Within revPBE, B2 SrCd is found to have a N(E) within ~0.4 eV of E$_{F}$ of 0.780 states/eV per atom.
Within RPBE, Sr$_{3}$Zn$_{4}$Sb$_{4}$ in No. 12 is found to have a N(E) within ~0.4 eV of E$_{F}$ of 0.358 states/eV per atom.
Within PBEsol, Sb substituting for Ta in TaNbN2 in Pmm2 (under -1% of biaxial strain in the (010) plane ({11-20} on the underlying hexagonal axes), 12.5% Sb) is found to have a N(E) within ~0.4 eV of E$_{F}$ of 0.092 states/eV per atom.
Within AM05, Pt3CuAl4 in R3 (remark: doubtful) is found to have a N(E) within ~0.4 eV of E$_{F}$ of 0.219 states/eV per atom.